Crystal & Space group & Theory & Volume [Å³/atom] \\
\hline
LaYLuScO$_{6}$ & R3 & SevenNet-l3i5 (machine-learned potential) & 16.1 \\
LuTiB$_{4}$ & Immm & GGA-PBEsol & 9.6 \\
ordered Sn$_{0.5}$Ge$_{0.5}$S$_{0.25}$Se$_{0.75}$ & Pm & rev-vdW-DF2 & 24.9 \\
TiVGe$_{2}$Si$_{2}$ & F222 & r²SCAN & 14.2 \\